Simulation summary

formula & space group & system & functional & remark & result \\
\hline
TaWSe2Te2 & P3m1 & +0.75% (0001) biaxial strain & PBE+D3(BJ) & - & energy relative to the unstrained cell 0.629 meV/atom; mean in-plane stress, positive in tension 0.906 GPa \\
Cs4HfSnCl12 & R-3m & -3% biaxial strain in the (10-10) plane & LDA & - & energy relative to the unstrained cell 7.036 meV/atom; mean in-plane stress, positive in tension -1.474 GPa \\
P-AuBr & - & [100] axis strained uniaxially by -4.5% & PBE+D3(BJ) & - & energy relative to the unstrained cell 2.534 meV/atom; uniaxial stress, positive in tension -0.660 GPa \\
YSc2InN4 & I-4m2 & -1% biaxial strain in the (001) plane & PBE & - & energy relative to the unstrained cell 2.848 meV/atom; mean in-plane stress, positive in tension -3.518 GPa \\
Sb2STe2 & C2/m & applied [010]–[100] shear of +2.25% & PBE+D3(BJ) & - & energy relative to the unstrained cell 1.014 meV/atom; shear stress 0.488 GPa \\
Ga2TeSe & - & sheet, in-plane uniaxial ε = +2%, ⊥ shortest lattice translation & PBEsol & - & energy relative to the unstrained cell 2.360 meV/atom; uniaxial stress, positive in tension 1.220 N/m \\
CaSrTi2O6 & Pmm2 & (001) plane strained biaxially by -1.5%, remaining dimensions unchanged & r2SCAN & - & energy relative to the unstrained cell 7.583 meV/atom; mean in-plane stress, positive in tension -7.136 GPa \\
CuGaW2O8 & P2 & [001] axis strained uniaxially by -1.2% & r2SCAN+D3(BJ) & - & energy relative to the unstrained cell 1.136 meV/atom; uniaxial stress, positive in tension -2.837 GPa \\
tiemannite (HgSe) & - & -2.4% (111) biaxial strain & Stillinger-Weber (force field) & - & energy relative to the unstrained cell 8.997 meV/atom; mean in-plane stress, positive in tension -2.175 GPa \\
TaVN2 & Amm2 & (001) plane strained biaxially by +1.6%, remaining dimensions unchanged & r2SCAN & - & energy relative to the unstrained cell 13.03 meV/atom; mean in-plane stress, positive in tension 13.27 GPa \\
HfTiS2Se2 & - & sheet, under an in-plane biaxial strain of -1.6% & PET-OMat-S (machine-learned potential) & - & energy relative to the unstrained cell 4.960 meV/atom; mean in-plane stress, positive in tension -1.381 N/m \\
InGaPSb & Pmm2 & +2.4% biaxial strain in the (100) plane, other dimensions held & PBEsol & - & energy relative to the unstrained cell 12.86 meV/atom; mean in-plane stress, positive in tension 3.100 GPa \\
WMoTe4 & P-6m2 & -2.4% biaxial strain in the (0001) plane, other dimensions held & rev-vdW-DF2 & doubtful & energy relative to the unstrained cell 15.53 meV/atom \\
In5GaAs6 & Cm & applied [001]–[010] shear of +1.5% & PBEsol & - & energy relative to the unstrained cell 0.524 meV/atom; shear stress 0.422 GPa \\
Ag2InScO4 & P-3m1 & +2% (0001) biaxial strain & PET-MAD-S 1.6 (machine-learned potential) & - & energy relative to the unstrained cell 7.456 meV/atom; mean in-plane stress, positive in tension 4.061 GPa \\
CuAlAsBr & I212121 & -1.6% (001) biaxial strain & PET-OMAD-S (machine-learned potential) & - & energy relative to the unstrained cell 1.940 meV/atom; mean in-plane stress, positive in tension -0.820 GPa \\